MACE-MPA-0 (machine-learned potential) gives a two-dimensional crystal of BiSbSe2Te [#160] (layer count 1) (remark: doubtful: it includes the strain energy of another functional's geometry) a ΔHf of -0.26 eV atom⁻¹.